DFT results

Task: estimate the HSE12s result for C4OS5 (space group Pc, #7) (under 2 GPa pressure).
Answer: computed smallest direct gap 2.222 eV and hole mass (harmonic mean over directions) 1.434 m_e